| Formula | Space group | Method | Mean atomic volume [Å³/atom] |
|---|---|---|---|
| ScNbMnFe | P4/nmm, no. 129 | MACE-MPA-0 (machine-learned potential) | 15.1 |